| formula | case | theory | remark | log10 of the first-order rate constant for reaction of the adsorbed species, in s⁻¹, at 400 °C |
|---|---|---|---|---|
| OH-terminated amorphous SiO2 (4.1 OH nm⁻²) | reaction O-[C3H9Si]* + MoCl5 → O-MoCl4* + [C3H9Si]Cl at a full inhibitor layer of (dimethylamino)trimethylsilane (bound by SiMe3(NMe2) + H* → SiC3H9* + C2H7N; 2.8 per nm²), less one molecule per cell,, surface cell area 1.45 nm², p = 10 Pa | transition-state theory on rev-vdW-DF2//r2SCAN+rVV10 | not checked against measurements; an unconfirmed saddle; one patch of a glass that a learned potential made; the slab has a lower form; with estimated vibrations | -1.6 |